Simulation summary

Within N12, P substituting for O in AgNCO (P21/m) (1 in 8) is found to have a net magnetic moment of the simulation cell (spin only) of 1 Bohr magnetons and a maximum local spin moment of 0.184 Bohr magnetons.